Simulation summary

At the r²SCAN level, the Σ3 (111) symmetric tilt grain boundary about the [1-10] axis in CsCl-type RuAl, with Cl substituting for Al (solute coverage of 1.62 nm⁻²) (remark: not checked against measurements) shows a segregation energy from the same sort of site in bulk RuAl (negative if bound) (most stable site) of -1.01 eV.